Formula & Space group & System & Method & Remark & Static k value & observed \\
\hline
BaSr₂Mg₆N₆ & No. 162 & - & GGA-PBEsol & - & 21.3 & - \\
fluorite calcium fluoride & - & - & r²SCAN+D4 & - & 7.1 & static permittivity 6.8 (fluorite, 298 K, colourless) \\
LuAlNb₂O₈ & No. 8 & - & r²SCAN & - & 17.3 & - \\
K₄CaSnSe₂Te₂ & No. 6 & - & r²SCAN & - & 9.9 & - \\
titanium orthosilicate & No. 88 & - & GGA-PBEsol & - & 22.6 & Ti0.5Si0.5O2 (alloy): static permittivity 23 (sol-gel film calcined at 600 C, 0.5 kHz to 13 MHz, approximate) \\
bismuth selenide & No. 11 & -1.5% biaxial strain in the (100) plane & r²SCAN & - & 52.0 & unstrained Bi2Se3 (R-3m): static permittivity 113 (in the basal plane) \\
Mg4Si3GeN8 & P1 & -1.2% uniaxial strain along [010] & GGA-PBEsol & - & 8.9 & - \\
CsK₃Au₂BiSb & No. 6 & - & GGA-PBEsol & doubtful & 14.4 & - \\
A-type yttrium oxide & No. 164 & - & GGA-PBEsol & - & 19.3 & Y2O3 (cubic, Ia-3): static permittivity 15 \\
LiTiPdTl & No. 216 & - & GGA-PBEsol & doubtful & 34.3 & - \\
KAlSiO₄ & No. 82 & +3.6% biaxial strain in the (110) plane & r²SCAN+D4 & - & 6.0 & - \\
rock-salt SrO & Fm-3m & +1.6% biaxial strain in the (001) plane & r²SCAN+D3(BJ)-ATM & - & 18.6 & unstrained SrO (rocksalt, Fm-3m): static permittivity 13.1 \\